{"compound": "Pb4CI4", "space_group": "No. 139", "method": "PBEsol", "formation energy [eV per atom]": 0.02}
{"compound": "TaPbS2", "space_group": "No. 194", "method": "r2SCAN+rVV10", "remark": "doubtful: it includes the strain energy of another functional's geometry", "formation energy [eV per atom]": -1.07}
{"compound": "ordered GeS0.5Se0.5", "space_group": "No. 31", "method": "LDA", "remark": "doubtful: it includes the strain energy of another functional's geometry", "formation energy [eV per atom]": -0.28}
{"compound": "Co3Rh", "space_group": "No. 187", "method": "LDA", "remark": "doubtful: it includes the strain energy of another functional's geometry", "formation energy [eV per atom]": 0.09}
{"compound": "TaRu", "space_group": "No. 166", "method": "PBEsol", "formation energy [eV per atom]": 0.01}
{"compound": "Sc2In2YN5", "space_group": "R3m", "method": "PET-OMat-S (machine-learned potential)", "formation energy [eV per atom]": -1.01}
{"compound": "ScAuAl", "space_group": "No. 216", "method": "MACE-MPA-0 (machine-learned potential)", "formation energy [eV per atom]": -0.59}
{"compound": "MgCdSnGeO6", "space_group": "R3", "method": "r²SCAN", "formation energy [eV per atom]": -1.96}
{"compound": "RhNiCuAl3", "space_group": "No. 63", "method": "PET-OMat-S (machine-learned potential)", "formation energy [eV per atom]": -0.49}
{"compound": "ordered W0.25Mo0.75Te2", "space_group": "No. 187", "method": "vdW-DF-cx", "remark": "doubtful: it includes the strain energy of another functional's geometry", "formation energy [eV per atom]": -0.21}
{"compound": "ScInAlN3", "space_group": "Imm2", "method": "PBEsol", "remark": "doubtful: it includes the strain energy of another functional's geometry", "formation energy [eV per atom]": -0.98}
{"compound": "BaAg2In", "space_group": "No. 166", "method": "PBE", "formation energy [eV per atom]": -0.30}
{"compound": "LiCu2VO3", "space_group": "No. 58", "method": "PBE+U", "formation energy [eV per atom]": -1.40}
{"compound": "SnPbSi", "space_group": "C2/m", "method": "LAK", "remark": "doubtful: it includes the strain energy of another functional's geometry", "formation energy [eV per atom]": 0.43}
{"compound": "W2Nb2C3", "space_group": "I4/mmm", "method": "PET-OMat-S (machine-learned potential)", "formation energy [eV per atom]": -0.20}
{"compound": "B5P3Sb2", "space_group": "No. 160", "method": "LDA", "remark": "doubtful: it includes the strain energy of another functional's geometry", "formation energy [eV per atom]": 0.04}